DFT results

RPBE ΔSCF on r2SCAN+rVV10 geometries run on bare (010) surface of NiSi (space group Pnma, b < a and b < c), Cl atom (in Cl2Ga; bonded to Ga) of reacted GaCl3 (split into Cl2Ga (on Ni and Si) and Cl (on Si)), areal coverage of 0.89 per square nanometer (remark: its lab check passed, but had no case like this; the thin slab distorts; the surface is metastable, as it has a lower form; other products may be lower) finished: Cl 2p3/2 BE (vs. EF, one-point calibration to experiment) = 197.88 eV
ωB97M-V//ωB97X-D3(BJ) run on gaseous AsF2Br, name: bromodifluoroarsine finished: vertical ionization potential = 11.14 eV
ωB97X-D3(BJ) run on gaseous SeH(SH)⁻, doublet, anion of: hydrido(sulfanyl)selenium finished: net atomic charge of selenium in the Hirshfeld scheme = -0.48 e, q_Hirshfeld(terminal H on central Se) = -0.02 e, q_Hirshfeld(SH) = -0.51 e, Hirshfeld atomic spin population of selenium = 0.52, Hirshfeld spin population on the terminal H atom bonded to the central Se = 0.01, Hirshfeld spin population on the sulfanyl ligand = 0.47
PBEsol ΔSCF on r2SCAN+rVV10 geometries run on Ir(111), with a quarter layer of O in fcc hollows (2×2), surface Ir atom (bonded to 9 Ir, and to C of the adsorbate; 1.1 Å below the adsorbate-free surface's top heavy atom) beside intact adsorbed Ru(EtCp)2, coverage 0.98 per nm² (remark: its lab check passed, but had no case like this; partly dissociated, with a bond stretched by over 18%) finished: Ir 4f7/2 BE (vs. EF, one-point calibration to experiment) = 60.49 eV, Ir 4f7/2 binding energy shift relative to the substrate peak = -0.32 eV
vdW-DF2 run on atomic O adsorbed on bare θ-TaN(0001), ending in Ta, surface concentration 1.12E14 cm-2 (remark: the same calculation in r2SCAN+rVV10 missed its lab check; the surface is metastable, as it has a lower form) finished: E_ads (negative for stable adsorption) = -8.17 eV, adsorption energy referenced to half a gas-phase O2 molecule = -5.48 eV
HSE06 (relaxed in HSE06) run on single N-for-O substitution in a low-density model of amorphous InGaZnO4 at 5.53 g/cm³, nearest neighbors of the original O atom: Zn (2.07 Å), In (2.09 Å), In (2.15 Å), Zn (2.17 Å) (remark: a learned potential made the glass; not checked against measurements, and a related check on crystals missed; the RPA puts such levels lower in energy; one site in one model) finished: E_CBM - E(+/−) = 0.91 eV
DFT (r2SCAN) run on (Y, Si)-codoped HfO2 in the antipolar Pbca structure (12.5% and 6.25% cation substitution, respectively, with compensating vacancies at 3.12% of O sites), fully relaxed, single Hf26Y4Si2O62 SQS (remark: not checked against measurements) finished: min(apc, bpc, cpc) = 5.041 Å, intermediate pseudocubic lattice parameter = 5.073 Å, longest cell edge in the pseudocubic setting = 5.270 Å
RPBE//r2SCAN+rVV10 run on α-cristobalite SiO2(101) terminated by 4.9 non-geminal single silanol groups per nm², reaction O-H* + HfCp(NMe2)3 → O-Hf(NMe2)3* + CpH (first ligand exchange), slab model with a 1.63 nm² lateral cell (remark: r2SCAN+rVV10 missed its lab check on barriers; a higher saddle may lie on the way; other bonds change too) finished: reverse reaction barrier relative to the adsorbed product state = 1.54 eV
transition-state theory on r2SCAN+rVV10 (no better than guessing on published processes) run on clean Ru(0001) surface versus an a-SiO2 surface with 4.1 OH groups per nm², initial uptake of TaCl5 with no inhibitor, P_prec = 10 Pa (remark: this method missed its lab check on sticking probabilities; first steps on ideal surfaces, not a film's selectivity; one patch of a glass that a learned potential made; the slab has a lower form; this approach missed its lab check on selectivity; uptake on Ru(0001) may be too high) finished: orders of magnitude by which uptake on Ru(0001) is faster than on SiO2 at 250 °C = 0.0, orders of magnitude by which uptake on Ru(0001) is faster than on SiO2 at 400 °C = 0.2, orders of magnitude by which uptake on Ru(0001) is faster than on SiO2 at 550 °C = 0.4
ωB97M-V//r2SCAN+rVV10 run on H2O2 on a Si(100)-(2×1) slab whose dimer atoms each carry one Cl, coverage 0.85 per nm², reacted: split into OH2 (unbound) and O (on Si), 1 O-O and 1 O-H bonds opened and 1 O-H bond formed (remark: not checked against measurements; other products may be lower) finished: reactive adsorption energy relative to the gas-phase molecule (negative = exothermic) = -5.78 eV
DFT (r2SCAN) run on beta-Si3N4, oxygen–boron complex (O_N–B_Si), charge 0, on the N site with 3 Si at 1.73 Å, atom: B with 3 N at 1.47 to 1.51 Å, part of the defect finished: QTAIM atomic charge of B in the ground state = 2.23 e
HSE06 (relaxed in HSE06) run on N on O's site in amorphous In-Ga-Zn oxide (In:Ga:Zn = 1:3:2), mean over sites (remark: a learned potential made the glass; not checked against measurements, and a related check on crystals missed) finished: E_CBM - E(+/0) = 1.17 eV, E_CBM - E(0/−) = 1.19 eV, E(+/−) - E_VBM = 1.66 eV, E(+/0) - E_VBM = 1.71 eV, E(0/−) - E_VBM = 1.69 eV
rev-vdW-DF2 run on reaction cyclo[CCCHCHCH]* → CHCHCCCH* on Co/Si-terminated CoSi(100) precovered with 16.2 Si per nm², slab area 1.17 × 10⁻¹⁴ cm² per cell (remark: this method missed its lab check on clean surfaces' barriers; the barrier may be far too high, as the path may not begin at the reactant's lowest pose; the surface itself rearranges; the layer rearranges into a lower form than its reference; the layer is metastable) finished: ΔETS relative to the clean surface (gas-phase reference for both) = 0.44 eV
RPBE on r2SCAN geometries run on amorphous TiB2 with one titanium atom removed, sample mean, one value per site (remark: not checked against measurements; a learned potential made the glass; sites were chosen for an easy hop of the host's atom) finished: jump barrier of a neighbouring Ti atom into the vacant site = 1.67 eV
scalar-relativistic MP2 run on isolated neutral Ti–Ag atom pair, energies in the center-of-mass system, classical scattering by the repulsive branch of the lowest state identified (remark: not checked against measurements; less sure, as one determinant describes the pair poorly) finished: σMT(E = 100 eV) = 4.00 Å², σMT(E = 300 eV) = 2.49 Å², σMT(E = 1000 eV) = 1.38 Å², σMT(E = 3000 eV) = 0.710 Å²
RPBE//rev-vdW-DF2 run on SiCl3N(CH3)2(ads) → SiCl2N(CH3)2(ads) + Cl(ads) on Si-terminated CoSi2(111) (remark: not checked against measurements) finished: energy change of the surface reaction, each species adsorbed on its own = -0.58 eV
DFT (r2SCAN) run on GaN [P6_3mc], WZ, (10-11)[-12-10] shear loading, other σij = 0 finished: length of the most stretched Ga–N bond at 17.5% shear strain = 2.007 Å, length of the most stretched Ga–N bond at 21% shear strain = 2.022 Å, length of the most stretched Ga–N bond at 24.5% shear strain = 2.041 Å, length of the most stretched Ga–N bond at 28% shear strain = 2.062 Å, length of the most stretched Ga–N bond at 31.5% shear strain = 2.080 Å, length of the most stretched Ga–N bond at 33.2% shear strain = 2.090 Å
r2SCAN + Landauer transport run on CsCl-type RuAl Σ3 (112)[1-10] symmetric tilt boundary with W replacing Ru, solute concentration per unit boundary area: 2.29 nm⁻² (remark: this method missed its lab check on pure metals' clean boundaries; may not be converged) finished: RA_doped − RA_clean = 0.345 fΩ m², specific resistance = 1.00 fΩ m², mean reflection coefficient for electrons = 57.8 %, Landauer conductance divided by cross-sectional area = 0.5774 ×10¹⁵ S/m²
optB86b-vdW on r2SCAN geometries run on Ta2N [P-31m], Li migration by the interstitial mechanism (remark: not checked against measurements) finished: Em in the (001) plane = 1.59 eV, activation energy for migration in three dimensions = 1.75 eV, dissolution energy of Li at the rate-limiting saddle point (reference: bulk lithium) = 5.58 eV
binary-encounter-Bethe (BEB) theory on Hartree-Fock orbitals with an ωB97M-V threshold run on gaseous Sn(OH)(dmap), name: (1-dimethylamino-2-propoxo)(hydroxo)tin (remark: not checked against measurements) finished: ⟨σ_ion v⟩ for Maxwellian electrons at kT_e = 2 eV = 6.2e-16 m³/s, ⟨σ_ion v⟩ for Maxwellian electrons at kT_e = 3 eV = 4.4e-15 m³/s, ⟨σ_ion v⟩ for Maxwellian electrons at kT_e = 5 eV = 2.7e-14 m³/s, ⟨σ_ion v⟩ for Maxwellian electrons at kT_e = 10 eV = 1.4e-13 m³/s
DFT (r2SCAN) run on hole-induced peroxide defect (self-trapped holes, net charge +2) in amorphous In-Ga-Zn oxide of atomic ratio In:Ga:Zn = 1:3:6, localized within a few Å of a VBM O site, initial d(O–Zn) = 1.83, 1.84, 1.89 Å, EF = E_CBM, vs. the pristine film (remark: a learned potential made the glass; not checked against measurements, and a related check on crystals missed; one site in one model; the holes would rather be in the valence band) finished: defect formation energy, q = +2 = 4.03 eV
ωB97M-V/SMD//B3LYP-D4 run on OH⁻ attack on a GeH(GeH3)2-SiH3 cluster representing SiGe with Ge–Si bond rupture in aqueous medium, direct reaction in 1 M etchant without forming an adduct, 3 extra explicit solvent waters (remark: this method missed its lab check) finished: Gibbs free energy of the reactant complex relative to the separated reactants at 25 °C = 32.4 kJ mol⁻¹, ΔG of the intermediate vs. separated reactants (bond broken, new group bound to the center, 25 °C) = 109.6 kJ mol⁻¹, Gibbs free energy of the second transition state (H transfer) relative to the separated reactants at 25 °C = 124.8 kJ mol⁻¹, Gibbs energy ΔG of the post-reactive complex relative to the reactants at infinite separation (25 °C) = 28.1 kJ mol⁻¹
r2SCAN+rVV10 run on Cu(110) at zero adsorbate coverage, etch step XeF2(g) → F (on 2 Cu) + XeF (on 2 Cu) (XeF2 breaking its Xe-F bond), periodic surface cell, 1.08 nm² in area finished: zero-point vibrational energy correction to the reaction energy, separated reactants to product = -0.01 eV
r2SCAN on r2SCAN+rVV10 geometries run on bare TiN (100) substrate, intact adsorbed HfBr4, areal coverage of 0.86 per square nanometer finished: work function with the adsorbate present = 3.74 eV
ωB97X-D3(BJ) run on gaseous Sn(OH)(Me-amd), name: (N,N'-dimethylacetamidinato)(hydroxo)tin finished: zero point energy (ZPE) = 3.933 eV
ωB97M-V//ωB97X-D3(BJ) run on gaseous SbH(NEtMe), name: (ethylmethylamido)hydridoantimony (remark: not checked against measurements) finished: adiabatic electron affinity EA_ad = 1.16 eV
transition-state theory on r2SCAN+rVV10 run on amorphous Ta2O5 with 4.7×10¹⁴ OH/cm², reaction O-H* + HfCl4 → O-HfCl3* + HCl at a full inhibitor layer of (dimethylamino)trimethylsilane (bound by SiMe3(NMe2) + H* → SiC3H9* + C2H7N; 3.9 per nm²), less one molecule per cell,, 1.27 nm² periodic slab, gas held at 10 Pa (remark: not checked against measurements; one patch of a glass that a learned potential made; the slab has a lower form; with estimated vibrations) finished: Arrhenius activation energy of the reaction from the adsorbed state at 250 °C = 0.99 eV, log10(ν / s⁻¹) of the reaction out of the adsorbed state at 250 °C = 13.1, log k (base 10, k in s⁻¹) for the surface reaction from the adsorbed state at 250 °C = 3.5, log10 of the backward rate constant (s⁻¹) at 250 °C = 11.8, log10 of the reaction probability at 250 °C = -5.9
optB88-vdW//rev-vdW-DF2 run on Ru(0001) with adsorbed SiCl(CH3)3 (remark: the same calculation in rev-vdW-DF2 missed its lab check on binding energies) finished: G_ads (harmonic), 10 Pa, 200 °C = 0.40 eV, G_ads (harmonic), 10 Pa, 300 °C = 0.63 eV, G_ads (harmonic), 10 Pa, 400 °C = 0.86 eV
transition-state theory on r2SCAN+rVV10 run on porous OSG low-k dielectric (SiCOH) with Si:CH3 = 3:2 (represented by Si27C18O45H54), reaction Si-O + NH3 → Si-NH2 + H-O of one molecule with one Si-O bond, at one 1.63 Å bond selected for a low product energy, attacked Si coordinated by 3 O and 1 C, leaving O by 2 Si, Si–O–Si angle 138° (remark: not checked against measurements; the glass is a bond-switching model; may be several orders of magnitude too high; no tunnelling or back reaction) finished: log₁₀ k (k in s⁻¹, from the reactant complex, 25 °C) = -17.6, log10(r/s⁻¹) for the per-bond rate r at 25 °C and an equilibrium gas pressure of 1 bar = -18.0
hybrid DFT (HSE06) run on N dangling bond bonded to two Si, close to the interface of Si3N4 on polar GaN faces, 1.8 Å into the amorphous Si3N4 from interface 2, the N face, (000-1), of GaN against Si3N4, total charge +1, reaction: among the atoms of N-H + H on an anion, a step that breaks N-H, N-Si and N-H and forms N-H, N-Si and N-H (remark: one path at one site in one model; not checked against measurements) finished: reaction energy ΔEr (EFS − EIS) = -0.93 eV
DFT (r2SCAN) run on NiAl [Pm-3m], constant hydrostatic P = 4 GPa, tension ∥ [111], other σij relaxed, σ and ε referenced to the state under P alone (remark: past the first instability in r2SCAN) finished: true stress in tension at 15% strain = 26.3 GPa, true stress in tension at 17.5% strain = 27.3 GPa, true stress in tension at 20% strain = 28.0 GPa, true stress in tension at 22.5% strain = 28.4 GPa, true stress in tension at 25% strain = 28.5 GPa, true stress in tension at 27.5% strain = 28.4 GPa
HSE06-D3(BJ)//r2SCAN+rVV10 run on (0001)-oriented α-Al2O3 with a hydroxylated surface, 15.3 bridge-bonded OH per nm², reaction O-H* + (O)2AlCl* → (O)3Al* + HCl (later ligand exchange; following O-H* + AlCl3 → O-AlCl2* + HCl and then O-H* + O-AlCl2* → (O)2AlCl* + HCl; the grafted Al is bonded to two O and one OH of the surface), slab model with a 1.37 nm² lateral cell (remark: r2SCAN+rVV10 missed its lab check on barriers; the products lie above the transition state; the saddle covers only part of the step) finished: Ea = 1.40 eV, ΔE‡_overall, largest rise from any state to a subsequent one, desorption step included = 2.08 eV